First-principles data

formula, symmetry, case, method, remark, result
Ir1 Te3, "P21/c, #14", -, r2SCAN+rVV10, -, volume 27.9 Å³/atom
GeSi2O6, P32, -, G0W0 with spin-orbit coupling, -, calculated band gap 8.40 eV
Ca1 In4 N4 Na1, "P2/m, #10", -, r2SCAN+rVV10, -, energy of formation -0.30 eV/atom
Al1 Ir1 Si6, "R-3, #148", -, r²SCAN, -, shear modulus 104 GPa; Young's modulus 248 GPa
YInO3 (yttrium indium oxide), "R-3, #148", (01-12) face, r2SCAN+rVV10, -, ionization energy 5.30 eV
K1 Nb1 O2, "P63/mmc, #194", temperature: 300, r²SCAN, -, lattice thermal conductivity in its best direction at 300 K by the Boltzmann equation in r2SCAN 35.99 W/(m K); mean lattice thermal conductivity with one isotope of each element at 300 K by the Boltzmann equation in r2SCAN 27.86 W/(m K); share of the heat-carrying phonons' scattering that is by four-phonon collisions at 300 K by the Boltzmann equation in r2SCAN 10.5 %; free path beyond which half of the heat is carried at 300 K by the Boltzmann equation in r2SCAN 31.0 nm; lattice thermal conductivity along a at 300 K by the Boltzmann equation in r2SCAN 35.99 W/(m K); lattice thermal conductivity along b at 300 K by the Boltzmann equation in r2SCAN 35.99 W/(m K)
Fe10 Hf2 S4 Sb11 Sr4 Ta9, "I-4m2, #119", "gap: HSE06, wavelength: 365, period: 100, width: 30, height: 150", "Meep, on r2SCAN", -, wire-grid extinction ratio at 365 nm 33.2 dB; wire-grid transmittance at 365 nm 64 %
LiMo2O3(OH), Cm, -, r2SCAN+U, -, net moment 0.00 μB/atom
C4 Ti1 V1 W2, "P-3m1, #164", -, r²SCAN, the magnetic order is undecided, net moment 0.11 μB/atom
O4 Sr3 Y1, "C2/m, #12", -, r2SCAN+rVV10, -, calculated band gap 0.00 eV
Na1 P1 Sr1, "P-62m, #189", -, r²SCAN, -, electronic permittivity by r2SCAN 6.71
In1 O12 Rh4 Y3, "R3, #146", -, "Meep, on r2SCAN with the gap of HSE06", -, wire-grid extinction ratio at 193 nm 45.1 dB; wire-grid transmittance at 193 nm 27 %